Q: What does r2SCAN molecular dynamics give for one impact of a neutral 25 eV Ar atom on rearranged form of amorphous SiO2 with F (incident along the normal, aimed at a point 0.1 Å from the middle of the widest gap between the top atoms, on a line that passes 1.84 Å from F 0.5 Å below the top and 1.56 Å from O 1.2 Å below the top, slab at 0 K) (remark: not checked against measurements; one trajectory, not a mean; a learned potential made the glass)?
A: The Ar reflection angle (from the surface normal) is 37 ° and the θ_scat of reflected Ar (measured from the incident direction) is 143 °.

Q: What does r2SCAN molecular dynamics give for one impact of a neutral 15 eV Ar atom on m-HfO2(-111) fluorinated to 18.3 F atoms/nm² (incident along the normal, on a line that passes 1.14 Å from F 1.0 Å above the top and 1.30 Å from Hf 0.5 Å below the top, slab at 0 K) (remark: not checked against measurements; one trajectory, not a mean)?
A: The Ar reflection angle (from the surface normal) is 19 ° and the θ_scat of reflected Ar (measured from the incident direction) is 161 °.

Q: What does r2SCAN molecular dynamics give for one impact of a neutral 25 eV Ar atom on rearranged form of amorphous Si3N4 with NH2 and NH (incident along the normal, aimed at a point 0.1 Å from the highest Si atom, on a line that passes 0.60 Å from H 0.7 Å above the top and 0.66 Å from N at the top, slab at 0 K) (remark: not checked against measurements; one trajectory, not a mean; a learned potential made the glass)?
A: The Ar reflection angle (from the surface normal) is 56 ° and the θ_scat of reflected Ar (measured from the incident direction) is 124 °.